We ran PET-MAD-S 1.6 (machine-learned potential) on HgAlTlSnBr4 (Cm) (remark: doubtful: it relaxed to a cell whose proportions differ from the given one's by over 8%) and found that its V/N is 32.4 A^3/atom.
We ran SevenNet-0 (machine-learned potential) on hexagonal Ni5In (P-62m, no. 189) and found that its V/N is 12.2 A^3/atom.
We ran HSE06 on tetragonal NbCd2Ag (P4/mmm, no. 123) and found that its V/N is 18.8 A^3/atom.
We ran PBEsol on V7Cr (I4/mmm) (-1.5% biaxial strain in the (001) plane) and found that its V/N is 12.5 A^3/atom.